Computed values

crystal, symmetry, system, functional, remark, result
Ag2ZnGeTe4, I-4, Al dopant on a Ge site (Al_Ge), a hydrogen-like model (on r2SCAN+rVV10's band mass), a hydrogen-like estimate, "defect's acceptor level, above the valence-band top 0.03 eV; defect's deepest level, from the nearer band edge 0.03 eV"
ordered PbZr0.5Ti0.5O3, I4mm, Li dopant on a Pb site (Li_Pb), a hydrogen-like model (on r2SCAN's band mass), a hydrogen-like estimate, "defect's acceptor level, above the valence-band top 0.00 eV; defect's deepest level, from the nearer band edge 0.00 eV"
Ag6GeO4(SO4), I41/amd, Fe on Ge's site, "r2SCAN, against HSE06's band edges", -, "defect's acceptor level, above the valence-band top 0.70 eV; defect's deepest level, from the nearer band edge 0.08 eV"
ordered Mg0.5Cd0.5SnAs2, I-4, Si dopant on an As site (Si_As), "r2SCAN+rVV10, against HSE06's band edges", -, "defect's acceptor level, above the valence-band top 0.22 eV; defect's deepest level, from the nearer band edge 0.22 eV"
ordered Mg0.5Zn0.5SiAs2, I-4, Na dopant on a Zn site (Na_Zn), "r2SCAN, against HSE06's band edges", -, "defect's acceptor level, above the valence-band top 0.21 eV; defect's deepest level, from the nearer band edge 0.21 eV; peak of the defect's emission 1.31 eV"
silver zinc gallium sulfide (AgZn3GaS5), P1, Cu dopant on a Zn site (Cu_Zn), "r2SCAN, against HSE06's band edges", -, "defect's acceptor level, above the valence-band top 1.09 eV; defect's deepest level, from the nearer band edge 1.09 eV"
BeSnAsP, Cc, Zn dopant on a Sn site (Zn_Sn), "r2SCAN, against HSE06's band edges", -, "defect's acceptor level, above the valence-band top 0.05 eV; defect's deepest level, from the nearer band edge 0.16 eV"
copper aluminum ditelluride (CuAlTe2), I-42d, Sn dopant on a Te site (Sn_Te), "r2SCAN, against HSE06's band edges", -, "defect's acceptor level, above the valence-band top 0.95 eV; defect's deepest level, from the nearer band edge 0.95 eV"
ordered Sc0.25Al0.75N, Amm2, Ca dopant on a Sc site (Ca_Sc), "r2SCAN, against HSE06's band edges", -, "defect's acceptor level, above the valence-band top 1.48 eV"
rock-salt MgSe, Fm-3m, P on Se's site, "r2SCAN, against HSE06's band edges", -, "defect's acceptor level, above the valence-band top 0.86 eV; defect's deepest level, from the nearer band edge 0.86 eV"
rutile tin dioxide, P42/mnm, Y dopant on a Sn site (Y_Sn), "r2SCAN, against HSE06's band edges", -, "defect's acceptor level, above the valence-band top 0.87 eV; defect's deepest level, from the nearer band edge 0.87 eV; peak of the defect's emission 0.90 eV; defect's classical barrier to capture 0.19 eV"
MgCd3Te4, Amm2, Na on Mg's site, "r2SCAN+rVV10, against HSE06's band edges", -, "defect's acceptor level, above the valence-band top 0.17 eV; defect's deepest level, from the nearer band edge 0.17 eV"